{"formula": "gaseous NbCl5(NHMe2)", "case": "name: pentachloro(dimethylamine)niobium", "xc": "ωB97M-V without VV10//ωB97X-D3(BJ)", "dipole moment [D]": 4.48}
{"formula": "(2×1)-reconstructed Si(100) surface with each dimer atom capped by one Cl", "case": "F atom (in F2Si; bonded to Si; one of 2 alike) of reacted SiF2 (turned into ClF2Si (with Cl from the slab, on Si)), adsorbed at an areal density of 0.85/nm²", "xc": "PBEsol ΔSCF on r²SCAN+rVV10 geometries", "remark": "its lab check passed, but had no case like this; other products may be lower", "core-level F 1s binding energy (from the vacuum level of the adsorbate-free surface, calibrated to one measured line) [eV]": 691.63}
{"formula": "oxygen-vacancy–hydrogen complex near the interface of o-Hf₀.₅Zr₀.₅O₂(100) grown on a-SiO₂", "case": "1.8 Å deep in the o-phase Hf₀.₅Zr₀.₅O₂, relative to interface 2", "xc": "DFT (r2SCAN)", "remark": "one site in one model; a metastable level in HSE06; the same calculation in HSE06 missed its lab check", "transition level above valence band of orthorhombic Hf0.5Zr0.5O2 (+1/0) [eV]": 4.02, "transition level above valence band of orthorhombic Hf0.5Zr0.5O2 (0/-1) [eV]": 4.06}
{"formula": "beta-gallium(III) oxide", "sg": "C2/m, No. 12", "case": "(C_O–V_O) defect complex, on O bonded to 4 Ga at 2.01 Å on average and O bonded to 3 Ga at 1.87 Å on average, magnetization 0 μB per cell at charge +2 and 1 μB per cell at charge +1, not the lowest-energy form at charge +1", "xc": "DD-r²SCAN", "remark": "one charge is never the lowest (negative U); such values missed their lab check", "relaxation energy (charge +2, from the geometry of charge +1) [eV]": 2.40}